a single C atom on suspended single-layer h-BN containing a double vacancy was studied in RPBE-D3(0) on r²SCAN+rVV10 geometries (remark: barely checked against measurements), where its ΔE_trap at the deepest site (relative to a pristine-sheet adatom, negative if trapped) equals -7.81 eV.

a single silicon atom on a suspended graphene membrane with one carbon atom missing was studied in RPBE-D3(0) on r²SCAN+rVV10 geometries (remark: r2SCAN+rVV10 missed the one such barrier measured; partly strain, at r2SCAN+rVV10's lattice constant), where its penetration TS energy referenced to an adatom on the defect-free sheet equals -6.26 eV.

single Pb atom on suspended single-layer 1H-MoSe2 with one V_Se in the top face was studied in HSE06+rVV10 on r²SCAN+rVV10 geometries (remark: the same calculation in r2SCAN+rVV10 missed its lab check), where its ΔE_min (ref. adatom on pristine sheet) equals -2.78 eV and its saddle-point energy for permeation through the sheet, relative to an adatom on the pristine sheet equals 3.60 eV.